compound; symmetry; functional; result
Ta2V3Cu; R-3m; DFT (PBEsol); "C33 374.3 GPa; C44 82.21 GPa; Voigt-Reuss-Hill Poisson ratio ν_VRH 0.326; speed of sound (longitudinal, polycrystalline) 5.319 km s⁻¹; polycrystalline shear wave velocity 2.703 km s⁻¹; θ_D from elastic constants 371.8 K"
ordered Cd0.5Zn0.5SiAs2; I-4; PBE0; "C33 104.9 GPa; C44 54.93 GPa; Voigt-Reuss-Hill Poisson ratio ν_VRH 0.260; speed of sound (longitudinal, polycrystalline) 5.129 km s⁻¹; polycrystalline shear wave velocity 2.921 km s⁻¹; θ_D from elastic constants 341.0 K"
TiTa2SiC4; P3m1; DFT (PBEsol); "C33 345.9 GPa; C44 51.68 GPa; Voigt-Reuss-Hill Poisson ratio ν_VRH 0.332; speed of sound (longitudinal, polycrystalline) 6.186 km s⁻¹; polycrystalline shear wave velocity 3.105 km s⁻¹; θ_D from elastic constants 444.7 K"
SrAuZnSi2; I-4m2; HSE12s; "C33 165.7 GPa; C44 65.35 GPa; Voigt-Reuss-Hill Poisson ratio ν_VRH 0.223; speed of sound (longitudinal, polycrystalline) 4.714 km s⁻¹; polycrystalline shear wave velocity 2.815 km s⁻¹; θ_D from elastic constants 345.0 K"
Au5Se; P-62m; DFT (PBEsol); "C33 205.0 GPa; C44 18.05 GPa; direction-averaged Drude plasma frequency 4.022 eV; free-carrier plasma energy in the ab plane 3.127 eV; intraband plasma energy for polarisation parallel to the c axis 5.383 eV; directionally averaged resistivity–mean free path product 25.27 10⁻¹⁶ Ω m²"
HfTiSi; P-62m; DFT (PBEsol); "C33 208.8 GPa; C44 116.9 GPa; Voigt-Reuss-Hill Poisson ratio ν_VRH 0.244; speed of sound (longitudinal, polycrystalline) 5.760 km s⁻¹; polycrystalline shear wave velocity 3.352 km s⁻¹; θ_D from elastic constants 432.6 K"
CsInO2; R-3m; DFT (PBEsol); "C33 168.0 GPa; C44 31.76 GPa; Voigt-Reuss-Hill Poisson ratio ν_VRH 0.294; speed of sound (longitudinal, polycrystalline) 4.684 km s⁻¹; polycrystalline shear wave velocity 2.528 km s⁻¹; θ_D from elastic constants 328.4 K"
In2BC2; I4/mmm; HSE06 hybrid DFT; "C33 395.6 GPa; C44 48.40 GPa; Voigt-Reuss-Hill Poisson ratio ν_VRH 0.274; speed of sound (longitudinal, polycrystalline) 5.585 km s⁻¹; polycrystalline shear wave velocity 3.116 km s⁻¹; θ_D from elastic constants 435.3 K"
SrAl2Te4; I422; r2SCAN meta-GGA; "C33 73.19 GPa; C44 19.42 GPa; Voigt-Reuss-Hill Poisson ratio ν_VRH 0.247; speed of sound (longitudinal, polycrystalline) 3.254 km s⁻¹; polycrystalline shear wave velocity 1.885 km s⁻¹; θ_D from elastic constants 192.5 K"
Sc3HfAl8; P3m1; DFT (PBEsol); "C33 188.2 GPa; C44 70.62 GPa; Voigt-Reuss-Hill Poisson ratio ν_VRH 0.196; speed of sound (longitudinal, polycrystalline) 6.935 km s⁻¹; polycrystalline shear wave velocity 4.266 km s⁻¹; θ_D from elastic constants 539.6 K"
Zr3RuCd2; P4/mmm; DFT (PBEsol); "C33 127.0 GPa; C44 46.33 GPa; Voigt-Reuss-Hill Poisson ratio ν_VRH 0.374; speed of sound (longitudinal, polycrystalline) 4.410 km s⁻¹; polycrystalline shear wave velocity 1.979 km s⁻¹; θ_D from elastic constants 246.4 K"
BaLaCuSe4; I4mm; DFT (PBEsol); "C33 114.0 GPa; C44 29.33 GPa; Voigt-Reuss-Hill Poisson ratio ν_VRH 0.316; speed of sound (longitudinal, polycrystalline) 3.993 km s⁻¹; polycrystalline shear wave velocity 2.070 km s⁻¹; θ_D from elastic constants 238.2 K"